{"formula": "triclinic Fe2Si8As3P5", "sg": "P1", "xc": "DFT (r2SCAN)", "volume [Å³ per atom]": 17}
{"formula": "ScAgTe2", "sg": "R3m", "xc": "hybrid DFT (HSE06)", "volume [Å³ per atom]": 29}
{"formula": "cubic Ba4SO3", "sg": "P-43m", "xc": "BEEF-vdW", "volume [Å³ per atom]": 30}
{"formula": "BaZrN2", "sg": "P4/nmm", "xc": "DFT-PBEsol", "volume [Å³ per atom]": 18}
{"formula": "wurtzite-derived Zn2PN3", "xc": "MS-B86bl", "volume [Å³ per atom]": 11}
{"formula": "W2Ru5Cu", "sg": "Amm2", "xc": "DFT-PBEsol", "volume [Å³ per atom]": 14}
{"formula": "Ba2Zn2GeSi", "sg": "P-6m2", "xc": "DFT-PBEsol", "volume [Å³ per atom]": 26}
{"formula": "MgYHgTl", "sg": "F-43m", "xc": "DFT-PBEsol", "volume [Å³ per atom]": 23}
{"formula": "monoclinic HfNb2Se6", "sg": "C2/m", "xc": "rVV10", "volume [Å³ per atom]": 24}
{"formula": "monoclinic WTaMoRu5", "sg": "Cm", "xc": "SG4", "volume [Å³ per atom]": 14}
{"formula": "orthorhombic In3Al2Sb5", "sg": "Imm2", "xc": "PET-OMat-S (machine-learned potential)", "volume [Å³ per atom]": 34}
{"formula": "monoclinic Te2SeSO8", "sg": "Cm", "xc": "DFT-PBEsol", "volume [Å³ per atom]": 15}
{"formula": "MgZrN2", "sg": "Pnma", "xc": "DFT-PBEsol", "volume [Å³ per atom]": 13}
{"formula": "orthorhombic TiV3O8", "sg": "Immm", "xc": "DFT (r2SCAN)", "volume [Å³ per atom]": 10}
{"formula": "Cs4CrSe3S", "sg": "Cm", "xc": "hybrid DFT (HSE06)", "volume [Å³ per atom]": 41}
{"formula": "monoclinic Sr6GeN2", "sg": "C2/m", "xc": "PET-OMat-S (machine-learned potential)", "volume [Å³ per atom]": 32}
{"formula": "MnCo2Ge", "sg": "Fm-3m", "xc": "DFT-PBEsol", "volume [Å³ per atom]": 11}
{"formula": "BiSbSTe2", "sg": "Cm", "xc": "rev-vdW-DF2", "volume [Å³ per atom]": 31}
{"formula": "Sc6GaAl", "sg": "Amm2", "xc": "PET-OMAD-S (machine-learned potential)", "volume [Å³ per atom]": 21}
{"formula": "tetragonal Cu8SiGe", "sg": "P4/m", "xc": "hybrid DFT (HSE06)", "volume [Å³ per atom]": 12}
{"formula": "monoclinic Ga4AlP3Sb2", "sg": "Cm", "xc": "DFT (r2SCAN)", "volume [Å³ per atom]": 23}
{"formula": "tetragonal BaCuAg2In", "sg": "I4mm", "xc": "DFT-PBEsol", "volume [Å³ per atom]": 23}
{"formula": "orthorhombic CsHg2TlTe4", "sg": "I222", "xc": "DFT-PBEsol", "volume [Å³ per atom]": 39}
{"formula": "hexagonal Li3AgGa2Al3", "sg": "P-62m", "xc": "r2SCAN+rVV10", "volume [Å³ per atom]": 16}